Al$_2$V$_3$TaTiC$_3$ (space group R3m, no. 160) by DFT-r2SCAN → theoretical density 6.49 g cm⁻³, decomposition energy ΔE$_d$ (compound minus competing phases) 25 meV/atom, atomization energy per atom 6.33 eV/atom, N(E$_F$) 0.41 per eV per atom
ZnOs$_3$Hf$_4$ (space group Im-3m, no. 229) by DFT-r2SCAN → theoretical density 16.26 g cm⁻³, decomposition energy ΔE$_d$ (compound minus competing phases) 11 meV/atom, atomization energy per atom 7.05 eV/atom, N(E$_F$) 0.11 per eV per atom
Hf3P (space group Cmcm) by DFT-r2SCAN → theoretical density 12.30 g cm⁻³, atomization energy per atom 6.47 eV/atom, N(E$_F$) 0.527 per eV per atom
SnIn$_3$O$_6$ (space group R-3, no. 148) by DFT-r2SCAN → theoretical density 6.88 g cm⁻³, decomposition energy ΔE$_d$ (compound minus competing phases) 107 meV/atom, atomization energy per atom 4.45 eV/atom, N(E$_F$) 0.09 per eV per atom
B33 NiHf by DFT-r2SCAN → theoretical density 12.39 g cm⁻³, decomposition energy ΔE$_d$ (compound minus competing phases) -76 meV/atom, atomization energy per atom 6.04 eV/atom, N(E$_F$) 0.55 per eV per atom
DyNi2Si (space group Pnma, no. 62) by DFT-r2SCAN → theoretical density 8.57 g cm⁻³, decomposition energy ΔE$_d$ (compound minus competing phases) -10 meV/atom, N(E$_F$) 0.44 per eV per atom
Ga$_3$Hf$_4$Lu$_2$C$_3$ (space group Cmcm, no. 63) by DFT-r2SCAN → theoretical density 10.74 g cm⁻³, decomposition energy ΔE$_d$ (compound minus competing phases) 76 meV/atom, atomization energy per atom 6.27 eV/atom, N(E$_F$) 0.28 per eV per atom
hexagonal strontium nickelate (space group P6$_3$/mmc, no. 194) by DFT-r2SCAN → theoretical density 5.44 g cm⁻³, decomposition energy ΔE$_d$ (compound minus competing phases) 17 meV/atom, atomization energy per atom 4.93 eV/atom
Ta$_6$CN$_2$ (space group P-31c, no. 163) by r2SCAN+rVV10 → theoretical density 15.58 g cm⁻³, decomposition energy ΔE$_d$ (compound minus competing phases) -8 meV/atom, atomization energy per atom 8.45 eV/atom, N(E$_F$) 0.28 per eV per atom
Ga$_2$Y (space group P6/mmm, no. 191) by DFT-r2SCAN → theoretical density 6.07 g cm⁻³, decomposition energy ΔE$_d$ (compound minus competing phases) -63 meV/atom, atomization energy per atom 4.04 eV/atom, N(E$_F$) 0.36 per eV per atom
BeNi$_8$Mn$_7$ (space group Pm-3m, no. 221) by DFT-r2SCAN → theoretical density 7.46 g cm⁻³, decomposition energy ΔE$_d$ (compound minus competing phases) 40 meV/atom, atomization energy per atom 4.25 eV/atom, N(E$_F$) 0.44 per eV per atom
SnTi$_6$C$_3$ (space group P6$_3$/mmc, no. 194) by DFT-r2SCAN → theoretical density 5.29 g cm⁻³, atomization energy per atom 6.15 eV/atom, N(E$_F$) 0.564 per eV per atom
MgSc$_3$O (space group P6$_3$/mmc, no. 194) by DFT-r2SCAN → theoretical density 3.20 g cm⁻³, decomposition energy ΔE$_d$ (compound minus competing phases) 8 meV/atom, atomization energy per atom 4.64 eV/atom, N(E$_F$) 0.50 per eV per atom
Zr$_2$HfO$_3$ (space group P-62c, no. 190) by DFT-r2SCAN → theoretical density 8.91 g cm⁻³, decomposition energy ΔE$_d$ (compound minus competing phases) 36 meV/atom, atomization energy per atom 7.24 eV/atom, N(E$_F$) 0.02 per eV per atom
indium(II) sulfide (space group Fm-3m, no. 225) by r2SCAN+rVV10 → theoretical density 5.53 g cm⁻³, decomposition energy ΔE$_d$ (compound minus competing phases) 146 meV/atom, atomization energy per atom 3.42 eV/atom, N(E$_F$) 0.50 per eV per atom; vs lab value: InS (Pnnm): density 5.18 g/cm³
Mo4Ga2N (space group P4/mmm) by DFT-r2SCAN → theoretical density 9.19 g cm⁻³, decomposition energy ΔE$_d$ (compound minus competing phases) 303 meV/atom, atomization energy per atom 4.72 eV/atom, N(E$_F$) 0.76 per eV per atom
hexagonal diplatinum silicide by DFT-r2SCAN → theoretical density 15.90 g cm⁻³, decomposition energy ΔE$_d$ (compound minus competing phases) 122 meV/atom, atomization energy per atom 5.99 eV/atom, N(E$_F$) 0.18 per eV per atom; vs lab value: density 16.271 g/cm³ (β, Fe2P type, X-ray density)
RbBaZnBO$_4$H$_4$F$_4$ (space group I-4, no. 82) by DFT-r2SCAN → theoretical density 3.48 g cm⁻³, atomization energy per atom 4.44 eV/atom
RaLaFe2O5 (space group Pmm2) by DFT-r2SCAN → theoretical density 7.38 g cm⁻³, decomposition energy ΔE$_d$ (compound minus competing phases) 46 meV/atom, atomization energy per atom 5.68 eV/atom
olivine cadmium orthogermanate by DFT-r2SCAN → theoretical density 6.24 g cm⁻³, decomposition energy ΔE$_d$ (compound minus competing phases) -33 meV/atom, atomization energy per atom 4.05 eV/atom; vs lab value: density 6.4 g/cm³ (olivine, direct density measurement)
Ca(BF4)2 (space group P4/nnc) by DFT-r2SCAN → theoretical density 2.37 g cm⁻³, decomposition energy ΔE$_d$ (compound minus competing phases) 10 meV/atom, atomization energy per atom 5.40 eV/atom
AlHf (space group R-3m, no. 166) by DFT-r2SCAN → theoretical density 9.24 g cm⁻³, decomposition energy ΔE$_d$ (compound minus competing phases) 1 meV/atom, atomization energy per atom 5.45 eV/atom, N(E$_F$) 0.33 per eV per atom; vs lab value: AlHf (Cmcm): density 9.042 g/cm³ (X-ray)
gamma-dinickel orthosilicate by DFT-r2SCAN → theoretical density 5.35 g cm⁻³, decomposition energy ΔE$_d$ (compound minus competing phases) 3 meV/atom, atomization energy per atom 5.56 eV/atom; vs lab value: density 5.346 g/cm³ (spinel, from X-ray cell)
HfGaZnN$_3$ (space group Cc, no. 9) by DFT-PBEsol → theoretical density 7.80 g cm⁻³, decomposition energy ΔE$_d$ (compound minus competing phases) 91 meV/atom